crystal	space group	system	functional	remark	result
LuAlH6	R-3m	at 2 GPa	PBEsol	doubtful	hole mass (harmonic mean over directions) 0.363 m_e
orthorhombic In₅GaP₃Sb₃	Pmm2	lattice fixed to that of In₅GaAs₃Sb₃	r2SCAN	doubtful	extinction coefficient at 589 nm 1.119